Simulation summary

ZrPdGe [P6_3mc] was studied in HISS+SOC, where its average DOS within approximately ±0.2 eV of the Fermi level equals 0.216 states/eV per atom and its relative energy E_rel (reference: Pnma structure) equals 90.45 meV per atom. Au6In2Sb [C2/m] was studied in HSE06, where its average DOS within approximately ±0.2 eV of the Fermi level equals 0.298 states/eV per atom. Within r2SCAN, ZnPd2Ag [Fm-3m] is found to have an average DOS within approximately ±0.2 eV of the Fermi level of 0.186 states/eV per atom and an average Fermi velocity of 9.655 10⁵ m/s. YNiSn2 [Cmcm] was studied in r2SCAN, where its average DOS within approximately ±0.2 eV of the Fermi level equals 0.387 states/eV per atom. Within vdW-DF-cx, YGe3 [Cmcm] (pressure: 8 GPa) is found to have an average DOS within approximately ±0.2 eV of the Fermi level of 0.290 states/eV per atom. Re3Ge [Pm-3n] was studied in PBEsol+SOC, where its average DOS within approximately ±0.2 eV of the Fermi level equals 0.934 states/eV per atom. Nb3MoC4 [I4/mmm] was studied in MS1, where its average DOS within approximately ±0.2 eV of the Fermi level equals 0.411 states/eV per atom. Ta4AlGa [Cmmm] was studied in PBEsol, where its average DOS within approximately ±0.2 eV of the Fermi level equals 0.888 states/eV per atom. Within PBEsol, Ni3AuCu2Sn2 [Amm2] (under uniaxial strain of +3% in the [001] direction) is found to have an average DOS within approximately ±0.2 eV of the Fermi level of 0.555 states/eV per atom, a total energy per atom referenced to zero strain of 3.848 meV per atom and an applied uniaxial stress (σ > 0 for tension) of 3.117 GPa. BaCaNi2Si2 [P4mm] was studied in HSE06, where its average DOS within approximately ±0.2 eV of the Fermi level equals 0.464 states/eV per atom. Within SOGGA11, Fe7Pd2 [P-3m1] (at the lattice parameters of Fe7Co2) is found to have an average DOS within approximately ±0.2 eV of the Fermi level of 1.112 states/eV per atom, an electron spin polarization in an energy window around EF of -60.01 % and a maximum site-projected spin moment of 2.730 μ_B. Ag3Cu4 [I4/mmm] (-2% (001) biaxial strain) was studied in r2SCAN, where its average DOS within approximately ±0.2 eV of the Fermi level equals 0.285 states/eV per atom, its total energy per atom referenced to zero strain equals 1.480 meV per atom and its half-trace of the in-plane stress tensor (compression negative) equals -0.515 GPa. Within PBEsol, In4BP2As3 [R3m] is found to have an average DOS within approximately ±0.2 eV of the Fermi level of 0.041 states/eV per atom. Within PBEsol, Pd2Pt4Ge3 [Amm2] (under uniaxial strain of +2% in the [010] direction) is found to have an average DOS within approximately ±0.2 eV of the Fermi level of 0.223 states/eV per atom, a total energy per atom referenced to zero strain of 1.503 meV per atom and an applied uniaxial stress (σ > 0 for tension) of 1.545 GPa. Within PBEsol, PtAlIn [P4/nmm] (uniaxial strain ∥ [100]: +2.25%, transverse dimensions constant) is found to have an average DOS within approximately ±0.2 eV of the Fermi level of 0.394 states/eV per atom, a total energy per atom referenced to zero strain of 5.231 meV per atom and an applied uniaxial stress (σ > 0 for tension) of 3.705 GPa. Within PBEsol, TaMo2S4 [C2/m] is found to have an average DOS within approximately ±0.2 eV of the Fermi level of 0.378 states/eV per atom. La4PSbAs2 [Cmmm] (-0.75% (001) biaxial strain) was studied in TM, where its average DOS within approximately ±0.2 eV of the Fermi level equals 0.107 states/eV per atom. Within HSE06, YNi2B2 [Fddd] (-2% uniaxial strain along [001]) is found to have an average DOS within approximately ±0.2 eV of the Fermi level of 0.325 states/eV per atom, a total energy per atom referenced to zero strain of 2.318 meV per atom and an applied uniaxial stress (σ > 0 for tension) of -3.131 GPa. Within HSE06, BaPbRhGe2 [I4mm] is found to have an average DOS within approximately ±0.2 eV of the Fermi level of 0.294 states/eV per atom, a Voigt–Reuss–Hill shear modulus of 37.10 GPa, a VRH-averaged elastic modulus E of 95.80 GPa, an elastic tensor component C11 of 139.6 GPa, an elastic tensor component C12 of 42.90 GPa and an elastic tensor component C13 of 48.46 GPa. Within BEEF-vdW, NiCuAl2 [P4/mmm] is found to have an average DOS within approximately ±0.2 eV of the Fermi level of 0.221 states/eV per atom and an average Fermi velocity of 9.155 10⁵ m/s. Si2C3 [R3m] (pressure: 6 GPa) was studied in r2SCAN (remark: doubtful: the cells may differ in a second way, such as a distortion that only some of them made, so their differences needn't come from the stated change), where its average DOS within approximately ±0.2 eV of the Fermi level equals 0.052 states/eV per atom. Within rMS-RPBEl, GdAgIn [P-62m] is found to have an average DOS within approximately ±0.2 eV of the Fermi level of 0.500 states/eV per atom, an electron spin polarization in an energy window around EF of -12.64 % and a maximum site-projected spin moment of 6.908 μ_B. Within TM, YGa2Sb [P4/mmm] is found to have an average DOS within approximately ±0.2 eV of the Fermi level of 0.324 states/eV per atom. Cr3Cu [P6_3/mmc] was studied in PBEsol, where its average DOS within approximately ±0.2 eV of the Fermi level equals 0.984 states/eV per atom. Within HSE12, B2 VRu is found to have an average DOS within approximately ±0.2 eV of the Fermi level of 1.052 states/eV per atom, an average Fermi velocity of 4.432 10⁵ m/s, an elastic tensor component C11 of 325.0 GPa, an elastic tensor component C12 of 276.9 GPa and an elastic tensor component C44 of -3.77 GPa. ditantalum silicide [I4/mcm] was studied in r²SCAN+SOC, where its average DOS within approximately ±0.2 eV of the Fermi level equals 0.402 states/eV per atom. RuCu3Al5 [I-4m2] (+1.2% uniaxial strain along [100]) was studied in LDA, where its average DOS within approximately ±0.2 eV of the Fermi level equals 0.469 states/eV per atom. Within LDA, PtAg2Au2 [Cm] is found to have an average DOS within approximately ±0.2 eV of the Fermi level of 0.319 states/eV per atom. Within r²SCAN+D3(BJ)-ATM, Ba2Pt2Pd2As3 [I-4m2] (at the lattice parameters of Ba2Pt2Pd2P3) (remark: doubtful) is found to have an average DOS within approximately ±0.2 eV of the Fermi level of 0.348 states/eV per atom. Within PBEsol, Hf3GeO [Cmcm] (under uniaxial strain of +1.2% in the [100] direction) is found to have an average DOS within approximately ±0.2 eV of the Fermi level of 0.331 states/eV per atom, a total energy per atom referenced to zero strain of 1.214 meV per atom and an applied uniaxial stress (σ > 0 for tension) of 2.027 GPa. Mg7Zn [P-6m2] (+1% uniaxial strain along [1-100], other dimensions held) was studied in rVV10 (remark: doubtful), where its average DOS within approximately ±0.2 eV of the Fermi level equals 0.340 states/eV per atom. Sc5P4S [I4/mmm] was studied in PBEsol, where its average DOS within approximately ±0.2 eV of the Fermi level equals 0.202 states/eV per atom, its Voigt–Reuss–Hill shear modulus equals 70.38 GPa, its VRH-averaged elastic modulus E equals 172.7 GPa, its elastic tensor component C11 equals 193.4 GPa, its elastic tensor component C12 equals 88.68 GPa and its elastic tensor component C13 equals 34.10 GPa.